DFT results

Calculations on Pt<sub>3</sub>RhCu<sub>2</sub>Al<sub>6</sub> [I4mm, tetragonal] ((001)-plane biaxial strain: +2%) with N12 (remark: doubtful) yield an energy relative to the unstrained cell of 5.029 meV/atom.
With DFT-r2SCAN, we obtain for Sr<sub>2</sub>CaPbTe<sub>4</sub> [P2/m, monoclinic] (+1.5% [001] uniaxial strain, lateral dimensions fixed) an energy relative to the unstrained cell of 1.646 meV/atom and a uniaxial stress, positive in tension of 0.968 GPa.